Calculated properties

crystal; case; functional; remark; result
amorphous indium gallium zinc oxide with an atomic ratio of In:Ga:Zn = 2:1:3; "O atom (bonded to 3 In and 1 Zn; 3.32 Å from the defect) at an O vacancy (charge 0; the missing O was bonded to 2 In and 1 Zn; nearest metals In at 1.7 Å, In at 2.2 Å, Zn at 2.4 Å, In at 3.0 Å and In at 3.1 Å)"; DFT (r2SCAN); "not checked against measurements; a learned potential made the glass; with the core hole its sign may differ"; "initial-state ΔBE(O 1s) vs. the O mean in the defect-free film 0.41 eV; initial-state O 1s core-level shift (CLS) from the same atom's binding energy in the pristine structure -0.06 eV"
unsupported (001) nanosheet comprising 3 cationic layers of orthorhombic Pca21-ZrO₂; polar axis c, with 2 H2O taken up on each face and 1 × (H⁺ taken off on the positive face and H⁺ added on the negative face) per 27 Å² cell; HSE06 on r²SCAN+rVV10 geometries; "not checked against measurements; the bare film is only metastable"; H₂O adsorption energy per cell relative to the bare film (negative = favorable) -7.235 eV
layer of atomic O on the (100) facet of Rh; 5.2 O atoms/nm²; r²SCAN+rVV10 on rescaled rev-vdW-DF2 geometries; the same calculation in rev-vdW-DF2 missed its lab check on pure metals; reaction energy per O atom for H₂O(g) → O* + H₂(g), negative if exothermic 0.32 eV
one P atom + pristine 1L-MoS₂ (1H phase, no substrate); -; transition-state theory on HSE06-D3(BJ) on r²SCAN+rVV10 geometries; "not checked against measurements; the atom probably desorbs more easily than it passes; rough, by a factor of ten or more; no tunnelling"; "log_10[k(25 °C)/s⁻¹] for crossing the sheet-penetration barrier from the site where it lands -28.2; log_10[k(400 °C)/s⁻¹] for crossing the sheet-penetration barrier from the site where it lands -6.0"
(101) surface of α-cristobalite SiO₂ with a single-silanol density of 4.9 nm⁻²; "O atom (in C4H10AlO3; bonded to O and C) of the adsorbed product of the step O-AlEt2* + O3 → O-AlEt(OOOEt)* (earlier: AlEt3 monomer binds at O-H and loses Et as C2H6), coverage 0.61 per nm²"; r²SCAN ΔSCF on r²SCAN+rVV10 geometries; "its lab check passed, but had no case like this; the product may have lower forms"; "E_B(O 1s) (adsorbate-free surface E_vac = 0, calibrated to one experimental line) 538.75 eV; O 1s chemical shift referenced to the substrate's own O 1s line 0.77 eV; initial-state term of ΔE_B(O 1s) relative to the substrate line 1.17 eV; final-state (screening) contribution to the O 1s binding energy shift from the substrate line -0.40 eV"
an O vacancy with added N near the interface of amorphous HfO2 on amorphous InGa3Zn2O8; 5.8 Å into the amorphous HfO2 from interface 1; DFT (r2SCAN); "one site in one model; a lower structure may be missing; includes a wider rearrangement of the stack; not checked against measurements"; "energy of reaction for passivation, atoms referenced to N₂ molecules, Fermi energy at midgap of a-InGa₃Zn₂O₈ (negative = exothermic) 1.37 eV; passivation reaction energy with NH₃ as source and 3/2 H₂ as by-product, E_F at mid-gap of amorphous InGa₃Zn₂O₈ (negative if exothermic) 2.36 eV"
argutite (germanium dioxide); Mo-for-Ge substitution, charge +1, spin 1/2, about D2h symmetry, nucleus: O with 3 Ge at 1.87 to 1.91 Å, 4.42 Å from the atom with the most spin, mean of 8 alike; DD-PBE0 on HSE06 geometries; -; "¹⁷O isotropic hyperfine coupling constant -0.81 MHz; axial component of the ¹⁷O hyperfine tensor, (A∥ − A_iso)/2 -0.38 MHz; e²qQ/h for ¹⁷O 8.01 MHz; local spin population from Voronoi analysis 0.001 electrons"
beta-gallium oxide; Hf-for-Ga substitution paired with a Ga monovacancy, on the Ga site with 4 O neighbours at a mean 1.84 Å and the Ga site with 4 O neighbours at a mean 1.84 Å, net spin 1 μB at charge -1 and 0 μB at charge -2, in a metastable form at charge -1; HISS; "it has rearranged away from the named sites; one charge is never the lowest (negative U); this method missed its lab check"; "(1-/2-) charge transition level above the VBM 2.12 eV; (1-/2-) charge transition level below the CBM 3.27 eV"